Simulation summary

compound & space group & case & functional & adsorption energy of H2O by a learned potential, on a structure that it relaxed and DFT didn't [eV] & adsorption energy of NH3 by a learned potential, on a structure that it relaxed and DFT didn't [eV] & adsorption energy of H2O less that of NH3 by a learned potential, on a structure that it relaxed and DFT didn't [eV] \\
\hline
ErFe₃Co₂ intermetallic & P6/mmm & (11-21) surface plane, slab: large & learned potential, on a structure that it relaxed and DFT didn't & -0.94 & -1.14 & 0.193 \\
Sm$_2$Fe$_4$Co$_{13}$(10-11) & R3m & slab: large & learned potential, on a structure that it relaxed and DFT didn't & -0.85 & -0.97 & 0.123 \\